PdPt3Si8 (Pm-3m, #221) by GGA-PBEsol → calculated band gap 0.00 eV
BAl6As6Sb (R3m) by HSE → calculated band gap 0.00 eV
Al2BIn2P5 (Cm, #8) by HSE → calculated band gap 1.46 eV
CaGe2Rh3 (P6/mmm, #191), -3% strain applied along the [0001] axis by HISS → calculated band gap 0.00 eV
Co5P2Y2 (P4/mmm, #123), +1.5% equibiaxial strain in (001) by HSE → calculated band gap 0.00 eV
AlTa3 (P4/mmm, #123) by GGA-PBEsol → calculated band gap 0.00 eV [experimental value: AlTa3 (phase not stated): band gap = 0 eV (metallic, no gap)]
Pb2Te5 (C2/m, #12), lattice fixed to that of Sn2Te5 by WC (remark: doubtful: it relaxed to a cell whose proportions differ from the given one's by over 8%) → calculated band gap 0.00 eV
Zr2WTi2C5 (R-3m), R-3m order with 0% unlike pairs by HSE → calculated band gap 0.00 eV
Au7Co (I4/mmm, #139) by HSE → calculated band gap 0.00 eV
C3H6CrN2O6 (P2_1/m, #11), -2.25% biaxial strain parallel to (001), zero out-of-plane strain by r2SCAN+rVV10 → calculated band gap 1.54 eV
Ti6Cr7 (R-3m) by r2SCAN-L → calculated band gap 0.00 eV
Co2La6Pd (P-31m, #162), 67% unlike-species pairs, P-31m ordering by HSE → calculated band gap 0.00 eV
Ni2Sc2Zn (Immm, #71), -0.75% equibiaxial strain in (010) by PBEsol+DMFT → calculated band gap 0.00 eV
As2LaMgNi2 (P-3m1, #164) by HSE → calculated band gap 0.00 eV
Al3Cu3MoNb (Pmm2, #25), -2.4% strain applied along the [001] axis by DFT-LDA → calculated band gap 0.00 eV
C3H6N8 (P-1, #2), +2% biaxial strain parallel to (001), zero out-of-plane strain by r2SCAN+D4 → calculated band gap 4.44 eV
C6H12N2PdS4 (P-1, #2) by DFT-LDA → calculated band gap 2.09 eV
NiAs-type SeTi, under 3 GPa pressure by DFT-LDA → calculated band gap 0.00 eV
GaSe2 (P1, #1) by M08-HX → calculated band gap 3.94 eV
AlCl6Cs2Tl (Fm-3m, #225), lattice fixed to that of Cs2TlRhCl6 by HLE17 → calculated band gap 4.65 eV
LiLuNiSn (F-43m) by SCAN0 → calculated band gap 1.32 eV
Ca3NiVO6 (R-3c) by r²SCAN → calculated band gap 0.00 eV
LaO2TeY (I4mm, #107), -1.6% equibiaxial strain in (001) by r2SCANh → calculated band gap 2.48 eV
C4H5N3O2 (P1, #1) by HSE06+D3(BJ) → calculated band gap 3.51 eV